Calculations on CsTlClI (space group P4mm, #99) with PET-OMat-S+D3(BJ) (machine-learned potential) yield a bulk modulus B of 12 GPa.
Calculations on a neutral Mo-on-Te antisite (Mo_Te) (next to 3 Mo) in ordered W0.5Mo0.5Te2 (space group P-6m2, #187) (24-atom supercell, referenced to the pure elements) with rev-vdW-DF2 yield an energy of formation of 4.20 eV.
With PBE, we obtain for As substituting for Se (next to 3 Hf) in a sheet of Hf3VSe8 (12.5% As) (remark: doubtful: the cell isn't fully relaxed) a workfunction of 5.66 eV.
Calculations on Sr2AlTaO6 (space group P4/mmm, #123) with PBE0@PBE yield a calculated electronic band gap of 3.65 eV.